First-principles data

With RPBE//rev-vdW-DF2, we obtain for the fragmentation of adsorbed CHCHCH into C2H2 and CH adspecies on Si-terminated CoSi2(111) an activation barrier from the adsorbed reactant of 1.35 eV.
Calculations on the reaction CH3OH* → CH2OH* + H* on Mo(110) precovered with 10.7 F per nm² (1.12 nm² cell) with rev-vdW-DF2 (remark: this method missed its lab check on clean surfaces' barriers; the layer rearranges into a lower form than its reference; the layer has a lower arrangement that the search missed; the barrier may be too high, as the path starts above the reactants' lowest state; counts from the reactant's rearranged layer; the top may be too high, as its layer is in a higher form than the reactant's) yield an activation barrier from the adsorbed reactant of 1.15 eV.
With r2SCAN+rVV10//rev-vdW-DF2, we obtain for the Si-transfer step from adsorbed SiOH to the Ru(10-11) surface, SiOH* → OH* + Si* (remark: the same calculation in rev-vdW-DF2 missed its lab check) an activation barrier from the adsorbed reactant of 1.33 eV.
With r2SCAN+rVV10//rev-vdW-DF2, we obtain for the reaction IrCp(CO)* → Ir(CO)* + (Cp)* on Ir(111) (remark: the same calculation in rev-vdW-DF2 missed its lab check) an activation barrier from the adsorbed reactant of 0.50 eV.
Calculations on splitting of Si2Cl6(ads) into 2 SiCl3(ads) fragments over Si-terminated tetragonal MoSi2 (112) with RPBE//rev-vdW-DF2 (remark: the path may rise further; only an estimate, as no saddle converged; the reactant is unbound in this method, so this means little) yield an activation barrier from the adsorbed reactant of 0.99 eV.
With optB88-vdW//rev-vdW-DF2, we obtain for SiH2Cl2* → SiHCl2* + H* on the Si-terminated tetragonal WSi2(112) surface (remark: the same calculation in rev-vdW-DF2 missed its lab check) an activation barrier from the adsorbed reactant of 0.33 eV and an energy of the transition state relative to the gas-phase reactant of -0.13 eV.
With rev-vdW-DF2, we obtain for the reaction H2* → 2 H* on Al-terminated Al3Ta(110) (remark: this method missed its lab check) an activation barrier from the adsorbed reactant of 1.00 eV and an energy of the transition state relative to the gas-phase reactant of 0.94 eV.
With RPBE//rev-vdW-DF2, we obtain for the reaction Ti(N(CH3)2)2(NH2)* → Ti(N(CH3)2)2* + NH2* on N/Ti-terminated TiN(100) an activation barrier from the adsorbed reactant of 1.41 eV.
With rev-vdW-DF2, we obtain for the reaction Rh(CH3CH(CH2)CH3)Cl2* → Rh(CH3C(CH2)CH3)Cl2* + H* on Al/Rh-terminated RhAl(110) (remark: this method missed its lab check; the saddle is mainly another motion than the bond's breaking; further bonds break past the saddle) an activation barrier from the adsorbed reactant of 0.27 eV.
Calculations on dissociation of adsorbed SiH2I2 into adsorbed SiHI2 and an adsorbed H atom on Si-terminated MnP-type RhSi(011) (axes b < a < c) with optB88-vdW//rev-vdW-DF2 (remark: the same calculation in rev-vdW-DF2 missed its lab check; it probably has a faster way to split; the saddle is mainly another motion than the bond's breaking) yield an activation barrier from the adsorbed reactant of 0.07 eV and an energy of the transition state relative to the gas-phase reactant of -0.76 eV.
With rev-vdW-DF2, we obtain for H atom transfer from adsorbed C2H4 to the Al-terminated RuAl(100) surface, leaving CH2CH* (remark: this method missed its lab check) an activation barrier from the adsorbed reactant of 1.15 eV and an energy of the transition state relative to the gas-phase reactant of 0.21 eV.
Calculations on the reaction CN* → C* + N* on Si-terminated TiSi(210) (axes b < c < a) with rev-vdW-DF2 (remark: this method missed its lab check) yield an activation barrier from the adsorbed reactant of 1.56 eV.